First-principles data

Task: estimate the r2SCAN+rVV10 result for the (010) facet of Bi1 K1 P2 S7 in P2_1/c, monoclinic (top layer S, then KS, from the bulk band edges).
Answer: electron affinity 3.22 eV

Q: What does r2SCAN with HSE06 band edges give for antisite Ge on the Zn sublattice (Ge_{Zn}) in clinopyroxene CaZnGe2O6 in C2/c, monoclinic (under the most favorable growth conditions for the defect)?
A: The formation energy with Fermi level at valence band top (charge +2) is -5.25 eV and the formation energy with Fermi level at valence band top (charge 0) is 1.98 eV.